Calculated properties

compound; system; functional; remark; result
interstitial oxygen near the interface between SiO2 and Si(110); 0.3 Å on the Si side of interface 1, coordinated by 3 Si at charge +2 and by 2 Si at charge 0; TASK; "one site in one model; one charge is only metastable; its depth differs with its charge; the same calculation in HSE06 missed its lab check"; "(+2/+1) charge transition level above the Si VBM -0.30 eV; (+2/0) charge transition level above the Si VBM -1.18 eV; (+1/0) charge transition level above the Si VBM -2.06 eV"
O vacancy near an interface of the HfO2/SiO2/Si(001) stack; 2.7 Å into the amorphous SiO2 from interface 2, the first interface of SiO2 with HfO2, at a site bonded to 2 Si; HSE06; "one site in one model; one charge is only metastable; not converged with the cell's size; this method missed its lab check"; "(+2/0) charge transition level above the Si VBM -0.01 eV; (+2/0) charge transition level below the CBM of Si 1.13 eV; Et − Ev (+2/0), a-SiO2 3.69 eV; E_CBM(a-SiO2) − ε(+2/0) 3.78 eV; Et − Ev (+2/0), a-HfO2 3.19 eV; E_CBM(a-HfO2) − ε(+2/0) 2.36 eV"
interstitial H near the interface of Si3N4 on Si(001); 0.5 Å into the Si from interface 1, bonded to 1 N at charge +1, bonded to 1 Si at charge -1; r²SCAN; "one site in one model; one charge is only metastable; the H stays a proton, with its electrons on the stack's own atoms; its depth differs with its charge; the same calculation in HSE06 missed its lab check"; (+1/0) charge transition level above the Si VBM 0.83 eV